Crystal; Symmetry; Theory; Result
monoclinic Cu1 Li2 Pa2 S6; C2/m; r2SCAN; effective hole mass along a direction tilted 7° from the normal to the b–c plane 39 m₀
triclinic Cl8 Cs1 H2 W1; P-1; r2SCAN+U+rVV10; "valence-band hole effective mass at an angle of 10° to c 5.8 m₀; hole effective mass mh* at 9° from the b* axis 21 m₀; effective hole mass along a direction tilted 9° from the normal to the b–c plane 37 m₀"
tetragonal Hf1 Mg1 Mo1 O6; P42nm; r2SCAN; "hole effective mass in the ab plane 1.9 m₀; hole eff. mass (c direction) 2.6 m₀"
rhombohedral Ba2 Eu1 O6 Ta1; R-3; r2SCAN; "hole effective mass in the ab plane 2.9 m₀; hole eff. mass (c direction) 2.5 m₀"
orthorhombic Cd1 Cl5 Li1 Na2; Cmc21; r2SCAN; "hole mass along the b-axis 1.1 m₀; hole mass along the a-axis 3.2 m₀; hole eff. mass (c direction) 4.1 m₀"
monoclinic Ag2 Ca2 Ir1 O6; C2/m; r2SCAN; "mh* at 17° from [101] 2.2 m₀; hole mass along the b-axis 3.1 m₀; mh* at 12° from [10−1] 3.7 m₀"
NiSeO4·H2O; C2/c; r2SCAN+U; "m*h (∥ [101]) 3.0 m₀; hole mass along the b-axis 3.5 m₀; mh* at 6° from [10−1] 26 m₀"
NH4NaPO3F·H2O; Pc; r2SCAN+rVV10; "valence-band hole effective mass at an angle of 12° to c 13 m₀; hole mass along the b-axis 37 m₀"
hexagonal C8H4F6N4Zn; P64; r2SCAN+rVV10; hole effective mass in the ab plane 12 m₀
CuC3N3H4Br; P-1; r2SCAN+rVV10; "hole mass along the b-axis 7.0 m₀; hole mass 17° off the ab-plane normal 31 m₀"
Sr3Th3NpN8; R-3m; r2SCAN; hole eff. mass (c direction) 33 m₀
monoclinic Cl5 Co1 K1 Sr1; C2/c; r2SCAN+U+rVV10; "mh* at 10° from [101] 8.8 m₀; mh* at 4° from [10−1] 13 m₀; hole mass along the b-axis 18 m₀"
trigonal Bi2 Cl9 Fr3; P-3m1; r2SCAN+rVV10; "hole effective mass in the ab plane 2.9 m₀; hole eff. mass (c direction) 0.70 m₀"
TlHF2; I4/mcm; r2SCAN; "hole effective mass in the ab plane 0.95 m₀; hole eff. mass (c direction) 1.9 m₀"
rhombohedral I12 Mn1 Tb7; R-3; r2SCAN+rVV10; "hole effective mass in the ab plane 3.2 m₀; hole eff. mass (c direction) 4.0 m₀"
Cs2WBr4Cl2; C2/m; r2SCAN+U+rVV10; "effective hole mass along the ab-plane normal 1.7 m₀; hole mass along the a-axis 4.0 m₀; hole mass along the b-axis 11 m₀"
triclinic C13H16N4OS; P-1; r2SCAN+rVV10; "mh* at 16° from [1−10] 20 m₀; mh* at 18° from [110] 39 m₀"
tetragonal Al1 Co1 Mn1 O4; P4122; r2SCAN+U; "hole effective mass in the ab plane 6.2 m₀; hole eff. mass (c direction) 5.6 m₀"
monoclinic LiOH·H2O; C2/m; r2SCAN+rVV10; "effective hole mass along a direction tilted 19° from the normal to the b–c plane 2.8 m₀; hole mass along the b-axis 3.4 m₀; valence-band hole effective mass at an angle of 19° to c 21 m₀"
monoclinic K3 O9 Pu2 Sr1; Cm; r2SCAN; hole mass along the b-axis 5.9 m₀
orthorhombic Cd2 K1 Sb3 Sr2; Pnma; r2SCAN+rVV10; "hole mass along the b-axis 0.27 m₀; hole mass along the a-axis 0.60 m₀; hole eff. mass (c direction) 0.90 m₀"
monoclinic Al2 S1 Se2; C2/m; r2SCAN+rVV10; "mh* at 9° from [101] 0.61 m₀; hole mass 27° off the ab-plane normal 1.9 m₀; hole mass along the b-axis 2.9 m₀"
tetragonal barium amide; I41/amd; r2SCAN; "hole effective mass in the ab plane 0.78 m₀; hole eff. mass (c direction) 20 m₀"
FrKAuSb; P21/m; r2SCAN+rVV10; "hole mass along the b-axis 0.90 m₀; hole effective mass mh* at 12° from [100] 1.3 m₀; hole mass 12° off the ab-plane normal 1.8 m₀"
T-lanthanum cuprate; I4/mmm; r2SCAN; "hole effective mass in the ab plane 1.1 m₀; hole eff. mass (c direction) 3.2 m₀"
AgHgF4; I4/mcm; r2SCAN; hole effective mass in the ab plane 17 m₀
monoclinic C14H13N3O3; Cc; r2SCAN+rVV10; "mh* at 25° from [101] 5.4 m₀; hole mass along the b-axis 11 m₀; mh* at 13° from [10−1] 38 m₀"
triclinic Mg1 O8 Ru2; P1; r2SCAN+rVV10; "valence-band hole effective mass at an angle of 20° to c 8.7 m₀; effective hole mass along a direction tilted 16° from the normal to the b–c plane 28 m₀; hole effective mass at 8° from the b axis 41 m₀"
monoclinic B2 Fe1 O6 Sr2; C2/m; r2SCAN+U; "hole effective mass mh* at 11° from [100] 5.4 m₀; hole mass along the b-axis 18 m₀; hole mass 11° off the ab-plane normal 34 m₀"
tetragonal sodium tetrafluoroaurate; I4/mcm; r2SCAN; "hole effective mass in the ab plane 2.9 m₀; hole eff. mass (c direction) 2.9 m₀"
CaTi3O7; Pnma; r2SCAN; "hole eff. mass (c direction) 2.2 m₀; hole mass along the b-axis 7.7 m₀; hole mass along the a-axis 22 m₀"
rhombohedral Cr1 Na3 O8 Tl3; R-3m; r2SCAN; hole effective mass in the ab plane 3.0 m₀